{"compound": "Ta3Ga2C", "space_group": "P4132", "method": "DFT-r2SCAN", "Ta 5d PDOS per atom integrated over occupied states": 4.0, "normalized first moment of the occupied Ta 5d projected density of states about EF [eV]": -3.24, "Ga 4s PDOS per atom integrated over occupied states": 0.9, "normalized first moment of the occupied Ga 4s projected density of states about EF [eV]": -8.21, "Ga 4p PDOS per atom integrated over occupied states": 2.3, "normalized first moment of the occupied Ga 4p projected density of states about EF [eV]": -4.37}
{"compound": "Al3AgY3Ge2", "space_group": "P-62m", "method": "DFT-r2SCAN", "Y 4d PDOS per atom integrated over occupied states": 2.2, "normalized first moment of the occupied Y 4d projected density of states about EF [eV]": -2.57, "Ag 4d PDOS per atom integrated over occupied states": 9.7, "normalized first moment of the occupied Ag 4d projected density of states about EF [eV]": -6.28, "Al 3p PDOS per atom integrated over occupied states": 2.3, "normalized first moment of the occupied Al 3p projected density of states about EF [eV]": -3.46}
{"compound": "C7H10Al3FNO12P3", "space_group": "P-1", "method": "r2SCAN+rVV10", "bulk modulus divided by modulus of rigidity": 2.29, "longitudinal sound velocity [km/s]": 6.23, "transverse sound velocity [km/s]": 3.27, "average sound velocity [km/s]": 3.66, "characteristic Debye temperature Θ [K]": 499, "κL,min [W m⁻¹ K⁻¹]": 1.5}
{"compound": "Sn2FeCa2", "space_group": "C2/m", "method": "DFT-r2SCAN", "remark": "metallic, and in good metals electrons carry most of the heat", "bulk modulus divided by modulus of rigidity": 1.49, "longitudinal sound velocity [km/s]": 4.47, "transverse sound velocity [km/s]": 2.66, "average sound velocity [km/s]": 2.94, "characteristic Debye temperature Θ [K]": 296, "κL,min [W m⁻¹ K⁻¹]": 0.62}
{"compound": "KTe2F9", "space_group": "P-1", "method": "r2SCAN+rVV10", "in-plane electron mass [m0]": 7.3, "electron DOS effective mass [m0]": 7.4, "effective density of states in the conduction band at 300 K [cm^-3]": 5e+20, "energy separation to the next conduction band [eV]": 0.09, "mh [m0]": 4.1, "hole eff. mass (in-plane) [m0]": 2.8}
{"compound": "PaPbNa2Cl8", "space_group": "P2/m", "method": "DFT-HSE06", "calculated direct gap Eg^dir [eV]": 3.39}
{"compound": "GaSc6As2Se3", "space_group": "C2/m", "method": "DFT-r2SCAN", "As 4s PDOS per atom integrated over occupied states": 1.6, "normalized first moment of the occupied As 4s projected density of states about EF [eV]": -11.49, "As 4p PDOS per atom integrated over occupied states": 4.1, "normalized first moment of the occupied As 4p projected density of states about EF [eV]": -3.33, "Se 4p PDOS per atom integrated over occupied states": 4.8, "normalized first moment of the occupied Se 4p projected density of states about EF [eV]": -4.68}
{"compound": "Sn3ScCa4", "space_group": "I4/mcm", "method": "DFT-r2SCAN", "hyperbolic bandwidth [eV]": 0.42, "mean imaginary dielectric constant ε₂ due to interband transitions at wavelengths of 800 to 2500 nm": 8.2}